First-principles data

With PBE0-D3(BJ)/SMD//B3LYP-D4, we obtain for the aqueous cleavage of the Si-O bond of SiF3-OB(OH)3⁻ (a cluster model of borosilicate glass) by HF with H3O⁺ (3 further explicit waters, etchant at 1 mol/L, its parts already together, associative path) (remark: this method missed its lab check) a Gibbs energy of the reactant complex relative to the separated reactants (25 °C) of -23.2 kJ/mol, a Gibbs energy of the first transition state relative to the separated reactants (Si-F forms and H transfer, 25 °C) of 1.4 kJ/mol, a Gibbs energy of the first intermediate relative to the separated reactants (adduct, 25 °C) of -37.0 kJ/mol, a Gibbs energy of the second intermediate relative to the separated reactants (adduct, 25 °C) of -24.0 kJ/mol, a Gibbs energy of the third transition state relative to the separated reactants (Si-O forms, 25 °C) of -4.5 kJ/mol and a Gibbs energy of the third intermediate relative to the separated reactants (adduct, 25 °C) of -34.0 kJ/mol.

Calculations on wurtzite GaN alloyed with B at 8.33% of the cation sites ((0001) film, ε_xx = ε_yy = -3%, single SQS cell (Ga₄₄B₄N₄₈)) with DFT (LDA) (remark: not checked against measurements) yield a lattice constant a of 3.008 Å and a lattice constant c of 5.135 Å.

With LAK on r²SCAN geometries, we obtain for an O atom (bonded to 1 In, 1 Ga and 2 Zn; 3.00 Å from the defect) at an O vacancy holding one H (charge -1; as H on metal; the missing O was bonded to 2 Ga and 1 Zn; nearest metals Ga at 1.9 Å, Zn at 2.5 Å, Ga at 2.9 Å, Ga at 3.1 Å and In at 3.6 Å) in amorphous InGaZnO₄ (a-InGaZnO₄) (remark: such values missed their lab check; a learned potential made the glass; metals trap two of the electrons, and in HSE06 such forms are almost never as stable as charge +1; includes a lasting rearrangement of the glass) a quadrupole coupling C_Q of ¹⁷O of 2.20 MHz.

With transition-state theory on HSE06-D3(BJ)//r²SCAN+rVV10, we obtain for 1,3-dimethylimidazol-2-ylidene adsorbed on methylated amorphous SiO2 (a model of SiOCH), with 2.8 Si-CH3 and 1.4 OH per nm² (1.45 nm² cell, gas at 10 Pa) (remark: not checked against measurements; one patch of a glass that a learned potential made; the slab may have a lower form) a log10 of the equilibrium fractional coverage by the intact molecule, ignoring reactions (250 °C) of -1.5.

With ωB97M-V//ωB97X-D3(BJ), we obtain for the ionizing collision of an electron with a free SiCl₃Br molecule producing SiCl₃ + Br⁺ + 2e (remark: not checked against measurements) a thermochemical threshold energy at 0 K of 15.62 eV.

Calculations on the fragmentation of gaseous Co(OH) into Co⁻ and OH upon electron attachment with B2GP-PLYP-D3(BJ)//ωB97X-D3(BJ) (remark: not checked against measurements) yield a thermochemical threshold energy at 0 K of 2.28 eV.

Calculations on polar orthorhombic (Pca21) Hf₀.₅Zr₀.₅O₂ with Si on 6.25% of the cation sites ((001) film, ε_xx = ε_yy = -2%, single SQS cell (Hf₁₅Zr₁₅Si₂O₆₄)) with r²SCAN+rVV10 yield an effective coordination number of O of 3.1 and a mean bond length of O of 2.070 Å.

Calculations on the reaction Si3H8(g) → Si2H5* + SiH3* (dissociative adsorption) at the two atoms of one dimer (bare Si and bare Si) on Si(001) 2x1 (rest of the surface covered with Cl) (2.36 nm² supercell) with transition-state theory on HSE06-D3(BJ)//r²SCAN+rVV10 with a ωB97M-V cluster correction (remark: r2SCAN+rVV10 missed its lab check on barriers) yield a log10 of the rate constant of crossing the barrier in s⁻¹ (from the adsorbed state, 800 °C) of 9.8 and a log10 of the rate constant of crossing the barrier in s⁻¹ (from the adsorbed state, 1000 °C) of 10.1.